DFT results

Formula  Symmetry  System  Theory  WF [eV]
Hf2Ni3CuAl2 (11-20) surface  P3m1, no. 156  film thickness 4.1 Å  DFT-PBEsol  4.41
Ag4Cu (100) surface  P4/nmm, no. 129  film thickness 7.1 Å  HSE12  4.07
Ti6Co5Cu  Immm  (001) surface, 6.3 Å film  DFT-PBEsol  4.18
HfZrCN (100) surface  I-4m2, no. 119  film thickness 9.2 Å  DFT (LDA)  3.16
Mg6In2N (111) surface  Fm-3m, no. 225  film thickness 20.4 Å  DFT-PBEsol  3.91
Sc4PdIn3  P4/mmm  (110) surface, 11.6 Å film  GAM  3.64
Au4Al (001) surface  P213, no. 198  film thickness 13.8 Å  DFT-HSE06  4.82
Ca2PtP  Amm2  (010) surface, 8.6 Å film  DFT-PBEsol  2.94